Simulation summary

Ta(CH₃)₃(NH₂)Cl₂_ad on N-term. ε-TaN(10-11) by r2SCAN+rVV10//rev-vdW-DF2 (remark: the same calculation in rev-vdW-DF2 missed its lab check; a bond is so stretched that an adsorbate may be little more than its pieces; a pose with a barely broken bond is lower; some starts fell apart, so it may be short-lived) => formation energy (reference states: Ta(s), CH₄(g), HCl(g), NH₃(g), H₂(g)) -2.69 eV
CHCHC adsorbed on Si-terminated ZrSi2(021) (axes c < a < b) by RPBE//rev-vdW-DF2 (remark: the same calculation in rev-vdW-DF2 missed its lab check) => formation energy relative to CH₄(g) and H₂(g) 3.90 eV